Simulation summary

formula  space group  case  functional  remark  result
LaRu2Sb2  -  (101) thin film, film thickness ~8 Å, plane indexed on the ordered lattice, As replacing the outermost Sb atoms  GGA-PBEsol  -  density of states N(E) averaged over approximately EF ± 0.2 eV 0.900 states/eV per atom; spin polarisation in the vicinity of the Fermi level -6.71 %; largest local magnetic moment (spin contribution) 0.299 μB
Sc3Pt2Al  Immm  -  HSE  doubtful: it includes the strain energy of another functional's geometry  E_form -1.2 eV per atom
rhombohedral TaNi3(0001) slab  No. 166  6.4 Å thick film  r²SCAN  -  density of states N(E) averaged over approximately EF ± 0.2 eV 0.641 states/eV per atom
orthorhombic Ti2MoC3(001) slab  No. 62  13.7 Å thick film  HSEsol  doubtful: it includes the strain energy of another functional's geometry  surface formation energy 3.7 J/m2
tetragonal Ir5Sn7  No. 107  Pt incorporated on the Ir sublattice (Pt_Ir) (9-fold site), substitution level 1/15  HSE  -  density of states N(E) averaged over approximately EF ± 0.4 eV 0.233 states/eV per atom
hexagonal La2PtSe  No. 194  neutral Pt-on-Se antisite defect (Pt_Se), calculated in a cell of 32 atoms  GGA-PBEsol  -  density of states N(E) averaged over approximately EF ± 0.4 eV 0.647 states/eV per atom
MgPd6Zn5  Cmmm  (010) surface, 18.4 Å film  GGA-PBEsol  -  surface formation energy 1.6 J/m2
K2TaSnO6  Fm-3m  -  r²SCAN  -  density of states N(E) averaged over approximately EF ± 0.4 eV 0.497 states/eV per atom
orthorhombic MgTi4N5(010) slab  No. 71  4.2 Å thick film  r²SCAN  -  mean distance to the closest neighbouring atom 2.031 angstrom; z_max − z_min of the slab's atomic positions 2.464 angstrom; minimum interatomic distance 1.949 angstrom
tetragonal Li2TlI3  No. 115  neutral Tl-site vacancy (V_Tl), calculated in a cell of 48 atoms  r²SCAN  -  avg. 1NN radial relaxation around the defect (+ outward, − inward) 0.064 angstrom; maximum host-atom displacement 0.228 angstrom
orthorhombic CaLa3Pt2(110) slab  No. 26  13.0 Å thick film  vdW-DF-cx  -  theoretical E_gap 0.0 eV
triclinic In4Ga3As7  No. 1  neutral In-site vacancy (V_In) (site 4 of 4), 28-atom cell, chemical potentials of the pure elements  rMS-RPBEl  doubtful: it includes the strain energy of another functional's geometry  E_form 2.9 eV
orthorhombic Ga3AlN4  No. 25  neutral Ga-site vacancy (V_Ga) (site 1 of 2), calculated in a cell of 32 atoms  AK13  -  total magnetization of the cell 3.001 μB; largest local magnetic moment (spin contribution) 0.564 μB
trigonal Co2AgCu2  No. 156  -  r²SCAN  doubtful: it includes the strain energy of another functional's geometry  E_form 0.2 eV per atom
NaMg15C24  Cm  -  SCAN  doubtful: the moment doesn't fit the electron count, so bands are partly filled on this k-mesh  largest local magnetic moment (spin contribution) 0.081 μB
monoclinic Ba3Zn4Ge2(110) slab  No. 12  16.5 Å thick film  r2SCAN+SOC  -  theoretical E_gap 0.0 eV
hexagonal Zr5Sb3S  No. 193  Pb incorporated on the Sb sublattice (Pb_Sb), substitution level 1/12  r2SCAN+SOC  -  density of states N(E) averaged over approximately EF ± 0.4 eV 0.532 states/eV per atom
tetragonal Mg2Y  No. 141  -  MEAM (force field)  -  stiffness matrix element C44 25.16 GPa; Hill-averaged Poisson ratio 0.312
SrTe2  I4/mcm  neutral Te vacancy, 48-atom cell  M08-SO  -  theoretical largest Eg near the Fermi energy 3.190 eV; theoretical occupied-unoccupied gap 3.190 eV
hexagonal HfAuZn4(11-20) slab  No. 191  4.3 Å thick film  HSE  -  density of states N(E) averaged over approximately EF ± 0.2 eV 0.469 states/eV per atom
cubic MgIrRhAl(110) slab  No. 216  6.4 Å thick film  vdW-DF2  -  surface formation energy 1.6 J/m2
trigonal PtCu2  No. 164  -  PET-OMat-S (machine-learned potential)  -  E_form -0.1 eV per atom
monoclinic Ga6Al2N5P3  No. 6  Ge incorporated on the P sublattice (Ge_P) (site 1 of 3), substitution level 1/6  HSE  doubtful: the cell isn't fully relaxed  substitution energy 1.9 eV
tetragonal Mg5La2Y(110) slab  No. 139  12.9 Å thick film  r²SCAN  -  mean distance to the closest neighbouring atom 3.178 angstrom; z_max − z_min of the slab's atomic positions 10.45 angstrom; minimum interatomic distance 2.996 angstrom
Fe6SnSi  P4/mmm  Cu substituting for Fe (8-fold site), 1 in 24  r²SCAN  -  density of states N(E) averaged over approximately EF ± 0.4 eV 0.687 states/eV per atom; spin polarisation in the vicinity of the Fermi level -44.90 %; total magnetization of the cell 52.82 μB; largest local magnetic moment (spin contribution) 2.735 μB
monoclinic Fe5Pb  No. 10  -  GGA-PBEsol  -  magnetic moment 1.9 μB/atom
Ag2FeSnSe4  Pmn21  -  LC-ωPBE  -  theoretical largest Eg near the Fermi energy 5.946 eV; theoretical occupied-unoccupied gap 5.946 eV; largest local magnetic moment (spin contribution) 3.568 μB
trigonal Mo2Al  No. 164  neutral Mo-site vacancy (V_Mo), calculated in a cell of 27 atoms  GGA-PBEsol  -  density of states N(E) averaged over approximately EF ± 0.4 eV 0.537 states/eV per atom
Sr3Ga3N5  P-1  neutral Sr vacancy (site 3 of 3), 44-atom cell, from the pure elements  PET-OMat-S (machine-learned potential)  -  E_form 4.2 eV
C40 VSi2(11-20) slab  -  7.6 Å thick film  r²SCAN  -  density of states N(E) averaged over approximately EF ± 0.2 eV 0.600 states/eV per atom
rhombohedral In5AsSb4(11-20) slab  No. 166  4.2 Å thick film  HSE12s  -  density of states N(E) averaged over approximately EF ± 0.2 eV 0.208 states/eV per atom
tetragonal NaAlSe2(100) slab  No. 140  15.1 Å thick film  r2SCAN+D3(BJ)-ATM  -  theoretical E_gap 3.1 eV